melt-quenched amorphous InGaZnO₄ (quench rate 270 K/ps), O atom (bonded to 1 Ga and 2 Zn; 3.92 Å from the defect) at interstitial H (charge -1; as H on metal; nearest metals Ga at 1.6 Å, Ga at 2.0 Å, In at 2.6 Å, Zn at 3.5 Å and Zn at 3.5 Å) by LAK on r2SCAN geometries (remark: such values missed their lab check; a learned potential made the glass; usually not the lowest form at this charge) → quadrupole coupling C_Q of ¹⁷O 4.47 MHz
amorphous multicomponent oxide with In, Ga and Zn cations in a mole ratio of 1:3:2, O atom (bonded to 1 In, 1 Ga and 2 Zn; 3.05 Å from the defect) at interstitial H (charge -1; as H on metal; nearest metals Zn at 1.9 Å, In at 1.9 Å, Ga at 2.6 Å, In at 2.8 Å and Zn at 2.8 Å) by HSE06 on r2SCAN geometries (remark: such values missed their lab check; a learned potential made the glass; usually not the lowest form at this charge; includes a lasting rearrangement of the glass) → quadrupole coupling C_Q of ¹⁷O 2.42 MHz
am-Ga₂O₃, O atom (bonded to 3 Ga; 1.69 Å from the defect) at interstitial H (charge +1; as a hydroxyl; nearest metals Ga at 2.4 Å, Ga at 2.5 Å, Ga at 2.6 Å, Ga at 2.7 Å and Ga at 3.2 Å) by HSE06 on r2SCAN geometries (remark: such values missed their lab check; a learned potential made the glass) → quadrupole coupling C_Q of ¹⁷O 4.88 MHz
a-GaZnO (Ga:Zn = 1:1), O atom (bonded to 1 Ga and 2 Zn at 1.81 to 1.95 Å), defect-free, quenched sample 1 by DFT-r2SCAN (remark: such values missed their lab check; a learned potential made the glass; the sign means little, as η is near 1) → quadrupole coupling C_Q of ¹⁷O -4.60 MHz, field-gradient asymmetry η 0.99
a-GaZnO (Ga:Zn = 5:1), O atom (bonded to 2 Ga and 1 Zn; 3.32 Å from the defect) at an O vacancy (charge +2; the missing O was bonded to 1 Ga and 2 Zn; nearest metals Ga at 2.3 Å, Zn at 2.9 Å, Ga at 2.9 Å, Zn at 2.9 Å and Ga at 3.3 Å) by DFT-r2SCAN (remark: such values missed their lab check; a learned potential made the glass) → quadrupole coupling C_Q of ¹⁷O 5.57 MHz, field-gradient asymmetry η 0.51
a-InGaO (In:Ga = 2:1), O atom (bonded to 2 In and 2 Ga; 3.17 Å from the defect) at an O vacancy holding two H (charge +2; as one H on metal and a hydroxyl; the missing O was bonded to 4 In; nearest metals In at 2.1 Å, In at 2.2 Å, In at 2.3 Å, In at 2.6 Å and In at 3.6 Å) by LAK on r2SCAN geometries (remark: such values missed their lab check; a learned potential made the glass) → quadrupole coupling C_Q of ¹⁷O -1.91 MHz
amorphous In-Ga-Zn oxide (In:Ga:Zn = 1:1:4), O atom (bonded to 2 Ga and 2 Zn; to 1 Ga and 3 Zn without the defect; 2.40 Å from the defect) at an O vacancy holding one H (charge +1; as H on metal; the missing O was bonded to 1 Ga and 3 Zn; nearest metals Ga at 1.7 Å, Zn at 1.9 Å, Zn at 2.5 Å, Zn at 2.6 Å and Zn at 3.2 Å) by HSE06 on r2SCAN geometries (remark: such values missed their lab check; a learned potential made the glass; includes a lasting rearrangement of the glass) → quadrupole coupling C_Q of ¹⁷O -2.61 MHz
amorphous In-Ga-Zn oxide (In:Ga:Zn = 4:1:1), O atom (bonded to 3 In and 1 Ga; 2.79 Å from the defect) at an O vacancy holding one H (charge +1; as H on metal; the missing O was bonded to 4 In; nearest metals In at 2.0 Å, In at 2.3 Å, In at 2.6 Å, In at 2.6 Å and In at 3.5 Å) by HSE06 on r2SCAN geometries (remark: such values missed their lab check; a learned potential made the glass) → quadrupole coupling C_Q of ¹⁷O 4.24 MHz
amorphous In-Ga oxide (In:Ga = 1:1), O atom (bonded to 2 In and 1 Ga; 3.82 Å from the defect) at interstitial H (charge -1; as a hydroxyl; nearest metals Ga at 2.5 Å, Ga at 2.5 Å, Ga at 2.5 Å, In at 2.5 Å and Ga at 3.1 Å) by DFT-r2SCAN (remark: such values missed their lab check; a learned potential made the glass; metals trap two of the electrons, and in HSE06 such forms are almost never as stable as charge +1; includes a lasting rearrangement of the glass) → quadrupole coupling C_Q of ¹⁷O 5.91 MHz, field-gradient asymmetry η 0.33
amorphous In-Ga-Zn oxide (In:Ga:Zn = 3:1:2), O atom (bonded to 2 In and 1 Zn; to 2 In and 2 Zn without the defect; 3.08 Å from the defect) at an O vacancy (charge +2; the missing O was bonded to 2 In and 1 Ga; nearest metals In at 2.2 Å, In at 2.5 Å, Ga at 3.0 Å, Ga at 3.1 Å and In at 3.3 Å) by DFT-r2SCAN (remark: such values missed their lab check; a learned potential made the glass; includes a lasting rearrangement of the glass; the sign means little, as η is near 1) → quadrupole coupling C_Q of ¹⁷O -4.25 MHz, field-gradient asymmetry η 0.92
am-In₂O₃, O atom (bonded to 5 In; to 4 In without the defect; 2.38 Å from the defect) at interstitial H (charge -1; as H on metal; nearest metals In at 1.8 Å, In at 2.0 Å, In at 2.2 Å, In at 3.0 Å and In at 3.4 Å) by DFT-r2SCAN (remark: such values missed their lab check; a learned potential made the glass; usually not the lowest form at this charge; includes a lasting rearrangement of the glass) → quadrupole coupling C_Q of ¹⁷O -2.26 MHz, field-gradient asymmetry η 0.39
a-GaZnO (Ga:Zn = 1:2), O atom (bonded to 2 Ga and 2 Zn; 3.39 Å from the defect) (the lower in coupling of 2 such) at an O vacancy holding one H (charge -1; as H on metal; the missing O was bonded to 2 Ga and 1 Zn; nearest metals Ga at 1.6 Å, Ga at 1.7 Å, Zn at 2.1 Å, Zn at 2.6 Å and Zn at 3.5 Å) by DFT-r2SCAN (remark: such values missed their lab check; a learned potential made the glass; metals trap two of the electrons, and in HSE06 such forms are almost never as stable as charge +1) → quadrupole coupling C_Q of ¹⁷O -1.89 MHz, field-gradient asymmetry η 0.76